PET-OMat-S (machine-learned potential) gives Cd4HgS3Te2 (space group R3m) (+2.25% shear strain between [11-20] and [1-100]) an elastic strain energy of 0.809 meV per atom and a shear stress of 0.381 GPa. r²SCAN+rVV10 predicts that orthorhombic MnPtNi4 (space group #65) (+1.5% axial strain along [100] at fixed cross-section) has a D(E) averaged from about 0.2 eV below to about 0.2 eV above EF of 0.737 states/eV per atom, a degree of spin polarisation around EF of -50.73 % and a largest atomic spin magnetic moment of 3.834 Bohr magnetons. DFT (LDA) predicts that rhombohedral Ti2N (space group #166) has a D(E) averaged from about 0.2 eV below to about 0.2 eV above EF of 0.769 states/eV per atom and a mean Fermi speed of 3.175 10⁵ m/s. DFT-r2SCAN predicts that InAlGa2O6 (space group Cm) has a min. optical phonon freq. at Γ (imag. as negative) of 103.9 1/cm.